Computed values

| formula | space group | theory | result |
|---|---|---|---|
| SnPb2Si3Ge6 | P31m | MACE-MPA-0+D3(BJ) (machine-learned potential) | C44 25.00 GPa; Poisson's ratio (Hill) 0.305; v_L (polycrystal) 4.040 km/s; transverse elastic wave velocity in the polycrystal 2.138 km/s; Debye temperature (elastic) 242.4 K |
| GeSiO4 | C222_1 | r²SCAN | static dielectric constant κ 5 |